Calculated properties

Formula; Case; Theory; Remark; Molecular adsorption energy (negative if bound) [eV]
a-Si3N4 with 4.3 NH2/nm² and 4.3 NH/nm²; "tetrakis(dimethylamido)molybdenum adsorbed on a full inhibitor layer of acetylacetone (enol) (bound by Hacac + NH2* → C5H7O2* + NH3; 3.4 per nm²), 1.16 nm² supercell"; optB88-vdW//r2SCAN+rVV10; "not checked against measurements; one patch of a glass that a learned potential made; the slab has a lower form"; -1.16
a-HfO2 (6.7 OH/nm²); "HfCl4 adsorbed on a full inhibitor layer of benzenethiol (bound by PhSH + OH* → C6H5S* + H2O; 4.2 per nm²), less one molecule per cell,, 1.19 nm² supercell"; r2SCAN+rVV10; "not checked against measurements; one patch of a glass that a learned potential made"; -1.34
dried amorphous SiO2 surface exposing strained Si sites (free OH density 1.4 nm⁻²); Si3H8 adsorbed, 1.45 nm² supercell; r2SCAN+rVV10; "not checked against measurements; one patch of a glass that a learned potential made; the slab has a lower form"; -0.57
bare Mo(110); "tetrakis(dimethylamido)hafnium adsorbed on a full inhibitor layer of pyridine (bound by pyridine → C5H4N* + ½ H2; 4.6 per nm²), 1.54 nm² cell"; rev-vdW-DF2//r2SCAN+rVV10; not checked against measurements; -0.60